First-principles data

We ran PBEsol on HSE06 geometries on Be on B's site next to C on N's site in BN in F-43m (charge -1, spin 1/2, about C3v symmetry, nucleus: B with 1 C at 1.55 Å and 3 N at 1.57 to 1.59 Å, 1.55 Å from the atom with the most spin, mean of 3 alike) and found that its isotropic ¹¹B hyperfine coupling constant is -10.1 MHz, its ¹¹B anisotropic hyperfine constant b (A∥ = a + 2b) is 2.73 MHz, its boron-11 quadrupole coupling constant (QCC) is -1.55 MHz and its spin density integrated over the atom's Voronoi cell is 0.010 electrons.